Computed values

Formula  Symmetry  Method  Remark  Formation energy [eV per atom]
CdPbTe2  P3m1  PBE  -  -0.3
BiTa3N4O4  Cm  r²SCAN  -  -1.5
VPt2NiSi2  Pmc21  revTPSS  doubtful: it includes the strain energy of another functional's geometry  -0.6
MoW3O12  P4/mmm  RPBE  doubtful: it includes the strain energy of another functional's geometry  -1.9
Mg23Eu6C  Fm-3m  PBE+U  -  0.0
Cr2TmB2  Cmcm  PBE  -  -0.1
AlBAs2  P-6m2  PET-OMAD-S (machine-learned potential)  doubtful: it includes the strain energy of another functional's geometry  0.7
W3NbC2N2  Pmm2  r²SCAN  -  -0.5